Calculated properties

GeHfO8SiSn in P-1, no. 2 was studied in B3LYP (remark: doubtful: it includes the strain energy of another functional's geometry), where its enthalpy of mixing ΔH_mix from the C2/m end members Sn2GeSiO8 and Hf2GeSiO8 equals 8.571 meV/atom.